Compound & Space group & Case & Method & Unit-cell edge length a [angstrom] & Lattice parameter c [angstrom] & Density [g/cm³] & Mean nearest-neighbour distance [angstrom] & ⟨d⟩ from the Pb site to its 4 NNs [angstrom] \\
\hline
Mg2PbSiP4 & I-4 & at 10 GPa & PBEsol & 5.680 & 10.22 & 4.106 & 2.283 & 2.510 \\